Q: What does PET-OMAD-S (machine-learned potential) give for LaPd2Si in R-3m (on the lattice of LaPd2Ga)?
A: The lowest Γ-point phonon frequency excluding acoustic modes (imaginary reported as negative) is 70.11 1/cm.

Task: estimate the HISS result for ordered Cd₀.₄Zn₀.₆S₀.₂Se₀.₈ in No. 160.
Answer: lowest Γ-point phonon frequency excluding acoustic modes (imaginary reported as negative) 30.94 1/cm

Task: estimate the r2SCAN result for PbZrO₃ in No. 148.
Answer: lowest Γ-point phonon frequency excluding acoustic modes (imaginary reported as negative) 86.43 1/cm

Q: What does HSE06 give for β-Si₃N₄ (+3.38% shear strain between [0001] and [11-20])?
A: The lowest Γ-point phonon frequency excluding acoustic modes (imaginary reported as negative) is 183.1 1/cm.

Task: estimate the GFN1-xTB (tight binding) result for 2H-NbSe₂ in No. 194.
Answer: lowest Γ-point phonon frequency excluding acoustic modes (imaginary reported as negative) -32.66 1/cm

Q: What does r2SCAN give for CsBrF₂ in No. 166?
A: The lowest Γ-point phonon frequency excluding acoustic modes (imaginary reported as negative) is 73.81 1/cm, the one-third of the trace of the high-frequency dielectric tensor is 2.591, the static refractive index n(0) averaged over directions is 1.610 and the refractive index difference ne − no is 0.225.

Task: estimate the r2SCAN+D3(BJ) result for Zr3S5Se in Cm (on the lattice of Sn3S5Se).
Answer: lowest Γ-point phonon frequency excluding acoustic modes (imaginary reported as negative) 60.18 1/cm

Q: What does EAM (force field) give for TaWCo4 in Cmmm (remark: doubtful: it relaxed to a cell whose proportions differ from the given one's by over 8%)?
A: The lowest Γ-point phonon frequency excluding acoustic modes (imaginary reported as negative) is 16.62 1/cm.

Task: estimate the PBEsol result for ordered RuGe₀.₂₅Si₀.₇₅ in No. 146 (at 8 GPa).
Answer: lowest Γ-point phonon frequency excluding acoustic modes (imaginary reported as negative) 155.9 1/cm, directionally averaged lattice thermal conductivity κL at 300 K 13.02 W m-1 K-1, 300 K lattice thermal conductivity (LTC) transverse to the c axis 12.64 W m-1 K-1, lattice thermal conductivity κL along c at 300 K 13.78 W m-1 K-1 and κl,avg (300 K, no isotope scattering) 13.44 W m-1 K-1

Q: What does optB88-vdW give for LaScGa₂ in No. 123?
A: The lowest Γ-point phonon frequency excluding acoustic modes (imaginary reported as negative) is 77.81 1/cm.

Task: estimate the PET-OMAD-S (machine-learned potential) result for ordered LuTlS₀.₅Se₁.₅ in No. 156.
Answer: lowest Γ-point phonon frequency excluding acoustic modes (imaginary reported as negative) 29.43 1/cm

Task: estimate the rVV10 result for TaPtSe₃Te in No. 8 (-3.6% biaxial strain in the (100) plane, other dimensions held).
Answer: lowest Γ-point phonon frequency excluding acoustic modes (imaginary reported as negative) 69.31 1/cm

When unstrained CuAlO2 (delafossite, R-3m) is measured, the thermal conductivity is 3.5 W/(m K) (298 K, bulk material).
Task: estimate the PET-OMat-S (machine-learned potential) result for delafossite CuAlO₂ in No. 166 (+0.5% biaxial strain in the (10-10) plane).
Answer: lowest Γ-point phonon frequency excluding acoustic modes (imaginary reported as negative) 147.6 1/cm, directionally averaged lattice thermal conductivity κL at 300 K 46.27 W m-1 K-1, 300 K lattice thermal conductivity (LTC) transverse to the c axis 40.23 W m-1 K-1, lattice thermal conductivity κL along c at 300 K 58.35 W m-1 K-1 and κl,avg (300 K, no isotope scattering) 46.81 W m-1 K-1

Task: estimate the r2SCAN result for AuCd-type MoPt.
Answer: lowest Γ-point phonon frequency excluding acoustic modes (imaginary reported as negative) 95.80 1/cm

Task: estimate the PBEsol result for TaNbCuAl₃ in No. 160 (+1% uniaxial strain along [1-100]).
Answer: lowest Γ-point phonon frequency excluding acoustic modes (imaginary reported as negative) 117.4 1/cm

Q: What does r2SCAN+D3(BJ)-ATM give for MgLa₂SnO₆ in No. 148?
A: The lowest Γ-point phonon frequency excluding acoustic modes (imaginary reported as negative) is -28.29 1/cm, the one-third of the trace of the high-frequency dielectric tensor is 4.281, the static refractive index n(0) averaged over directions is 2.069 and the refractive index difference ne − no is -0.075.